Calculated properties

According to DFT (r2SCAN), B4 Sc1 V2 (space group Immm) has a bulk modulus of 242 GPa.
At the DFT (r2SCAN) level, Gd2Pd2In (space group P4/mbm) shows a bulk modulus of 89 GPa.
According to r2SCAN+rVV10, Rb2BaCr2O8 (space group R-3m) has a bulk modulus of 46 GPa.
According to DFT (r2SCAN), La2NiPtO6 (space group R-3) has a bulk modulus of 177 GPa.
At the r2SCAN+rVV10 level, Au1 Bi2 Na5 (space group Pmm2) shows a bulk modulus of 17 GPa.
At the DFT (r2SCAN) level, LaZnSi (space group I41md) shows a bulk modulus of 79 GPa.
According to DFT-PBE, Ruddlesden-Popper Sr2TiO4 (space group I4/mmm) has a bulk modulus of 126 GPa.
At the DFT-PBE level, PrSiB3 (space group P4/mbm) shows a bulk modulus of 142 GPa.